Simulation summary

[r2SCAN with HSE06 band edges] tetragonal scheelite bismuth vanadate, Vac_O (remark: further charges may be stable): emission width at 300 K (hole capture at charge +1) = 0.64 eV
[r2SCAN with HSE06 band edges] LiAlSi2O6 (C2/c), Li on Al's site (remark: further charges may be stable): emission width at 300 K (electron capture at charge -1) = 0.89 eV
[r2SCAN with HSE06 band edges] burpalite (Na2CaZrSi2O7F2), N_O, site 4e at 0.13 0.65 0.84: emission width at 300 K (electron capture at charge 0) = 0.87 eV
[r2SCAN with HSE06 band edges] AgNiSbS3 (P212121), Ni_Sb: emission width at 300 K (hole capture at charge -1) = 0.21 eV
[r2SCAN with HSE06 band edges] tetragonal magnesium orthotitanate, Nb_Ti: emission width at 300 K (hole capture at charge 0) = 0.69 eV
[r2SCAN with HSE06 band edges] lithium hafnate (C2/c), V_O, site 8f at 0.23 0.42 0.51: emission width at 300 K (hole capture at charge +1) = 0.71 eV
[DFT-HSE06] tungsten trioxide (P21/c), Ru_i (remark: further charges may be stable): emission width at 300 K (hole capture at charge +3) = 0.67 eV
[r2SCAN with HSE06 band edges] scheelite-type barium tungstate, F_O: emission width at 300 K (hole capture at charge 0) = 0.75 eV